Task: estimate the transition-state theory on ωB97M-V//r²SCAN+rVV10 result for the reaction aniline → NHPh* + H* (by N-H scission, opening one of the surface's Si-O bonds) on α-cristobalite SiO2(101) surface with 4.9 Si-H groups per nm² (1.63 nm² supercell, gas pressure 10 Pa) (remark: r2SCAN+rVV10 missed its lab check on sticking probabilities; with estimated vibrations).
Answer: common logarithm of the forward reaction rate coefficient (per second, from the adsorbed state) at 250 °C -7.0

Task: estimate the transition-state theory on rev-vdW-DF2//r²SCAN+rVV10 result for the reaction [C2H3O2]* + MoCl5 → Cl* + [C2H3O2]MoCl4 at a full inhibitor layer of acetic acid (bound by AcOH + NH2* → C2H3O2* + NH3; 4.3 per nm²) on amorphous Si3N4 with 4.3 NH2 and 4.3 NH per nm² (1.16 nm² cell, gas at 10 Pa) (remark: not checked against measurements; an unconfirmed saddle; its edge-sharing tetrahedra may be unusually reactive; one patch of a glass that a learned potential made; the slab has a lower form; with estimated vibrations).
Answer: common logarithm of the forward reaction rate coefficient (per second, from the adsorbed state) at 400 °C -1.6